DFT results

Crystal & Case & Method & Remark & I_IR per cell (E ⊥ surface) [km/mol] \\
\hline
β-Si₃N₄(0001) with 6.0 NH₂/nm² and 6.0 NH/nm² & band of the antisymmetric N-H stretch of NH2 bonded to Hf (2 modes per cell) at the reacting site after the step N-Hf(NH2)(NEtMe)2* + NH3 → N-Hf(NH2)2(NEtMe)* + HNEtMe (earlier: Hf(NEtMe)4 binds at N-H and loses NEtMe as HNEtMe, then NH3 replaces the grafted group's NEtMe with NH2, releasing HNEtMe), A_cell = 1.5 nm² & rev-vdW-DF2 & not checked against measurements; the product may have lower forms & 0.8 \\